Calculated properties

compound & symmetry & theory & remark & net magnetization [μ_B/atom] \\
\hline
AuInBi & F-43m & r²SCAN & - & 0.00 \\
ZrCl3 & C2/m & r2SCAN+D4 & - & 0.00 \\
Al$_{2}$EuS$_{4}$ & Cccm & r²SCAN & the magnetic order is undecided & 1.00 \\
K2NaNiF6 & Fm-3m & r²SCAN & the magnetic order is undecided & 0.00 \\
Fe3Rh5 & P4/mmm & r²SCAN & - & 0.00 \\
MnNaF$_{4}$ & C2/c & r2SCAN+U+rVV10 & - & 0.00 \\
ScAgTe$_{2}$ & P-3m1 & r2SCAN+rVV10 & - & 0.00 \\
kotoite (Mg$_{3}$B$_{2}$O$_{6}$) & - & PBE0 & - & 0.00 \\
CuRu$_{2}$Mn$_{6}$ & I4/mmm & PBE & - & 0.00 \\
Ga$_{3}$NbZr$_{4}$ & I4/mcm & PBE & - & 0.00 \\
Co$_{2}$Y$_{3}$Se$_{2}$ & R-3m & LDA & the magnetic order is undecided & 0.06 \\
TcOCl$_{2}$·2H$_{2}$O & C2/m & r2SCAN+rVV10 & the magnetic order is undecided & 0.05 \\